DFT results

r2SCAN+rVV10 predicts that SiH2I2 adsorbed on bare hexagonal La2O3(0001) (coverage 0.83 per nm², intact) (remark: at best metastable, as a reacted form is lower in r2SCAN+rVV10) has a shortest bond from adsorbate I to surface La of 3.40 Å, a shortest bond from adsorbate H to surface La of 2.54 Å, a shortest bond from adsorbate Si to surface O of 1.72 Å, a largest change in iodine-silicon bond length on adsorption of 0.220 Å and a largest change in silicon-hydrogen bond length on adsorption of 0.036 Å.

ωB97X-D3(BJ) gives an intermediate of the gas-phase ligand exchange GaF3 + SnCl4 → GaClF2 + SnCl3F (singlet, with both the old and the new bonds) a r(Ga–F) of the scissile bond of 1.85 Å, a Mayer bond order (MBO) of the Ga–F bond cleaved during the reaction of 0.63, a r(Sn–Cl) of the scissile bond of 2.46 Å, a Mayer bond order (MBO) of the Sn–Cl bond cleaved during the reaction of 0.66, a r(Ga–Cl) for the bond made in the reaction of 2.30 Å and a Mayer bond order for the gallium–chlorine bond established in the course of the reaction of 0.58.

r2SCAN meta-GGA predicts that MgZnO2 (Pmc21) with Al on 12.5% of the Zn sites (2.6×10²¹ cm⁻³) (ordered alloy, periodic array of neutral dopants, at the undoped r2SCAN lattice) (remark: not checked against measurements) has a spin-orbit correction to the Fermi energy measured from the conduction band minimum of the undoped host with rigid bands at the same electron density of -0.001 eV.

PBE0-D3(BJ)//ωB97X-D3(BJ) gives gaseous Co(EtCp)(OH) (name: (ethylcyclopentadienyl)(hydroxo)cobalt) (remark: the doublet is spin-contaminated, so the true gap may differ much) an electronic energy difference E(doublet) − E(quartet) of 0.56 eV.